PET-OMAD-S (machine-learned potential) gives Pb8S6SeTe (space group R-3m, #166) (under uniaxial strain of -1.5% in the [0001] direction) a cell volume per atom of 26.8 Å³/atom.
PBE predicts that Cu5S2Se2Te (space group R3m, #160) has a cell volume per atom of 20.4 Å³/atom.
r2SCAN predicts that HgSbSe2 (space group R-3m, #166) has a cell volume per atom of 25.9 Å³/atom.
PET-OMat-S (machine-learned potential) gives PtRu3 (space group Pmm2, #25) a cell volume per atom of 14.2 Å³/atom.